Calculations on the gas-phase reaction HfCp2(NMe2)2 → HfCp2H(NMe2) + MeN=CH2 with ωB97M(2)//PBE0-D3(BJ) (remark: not checked against measurements) yield an enthalpy of activation at 298 K (one step) of 216.1 kJ/mol.

Calculations on the reaction PCl3 → PCl2* + Cl* on amorphous Al₂O₃ film surface with an areal OH density of 7.2/nm² (in-plane cell area 1.11 nm²) with optB88-vdW//r2SCAN+rVV10 (remark: r2SCAN+rVV10 missed its lab check on barriers; a lower path may exist; includes a surface proton's move; one patch of a glass that a learned potential made; the slab has a lower form) yield a reaction barrier from the adsorbed state of 0.98 eV.

Calculations on an O atom (bonded to 1 In and 2 Ga; 3.59 Å from the defect) at interstitial H (charge -1; as a hydroxyl; nearest metals In at 2.4 Å, Zn at 2.5 Å, Ga at 2.6 Å, Zn at 2.9 Å and In at 3.0 Å) in amorphous InGaZnO₄ with LAK on r2SCAN geometries (remark: such values missed their lab check; a learned potential made the glass; the structure isn't a minimum in HSE06; it may ionize in a larger cell; metals trap two of the electrons, and in HSE06 such forms are almost never as stable as charge +1) yield a nuclear quadrupole coupling constant C_Q of ¹⁷O of 4.40 MHz.

With r2SCAN+rVV10, we obtain for hexafluorobutadiene adsorbed on TiN(111), with a full layer of O in the places of the next N (molecularly adsorbed at 1.08 per nm²) (remark: not checked against measurements; an idealized termination) an E_ads (negative for stable adsorption) of -0.56 eV.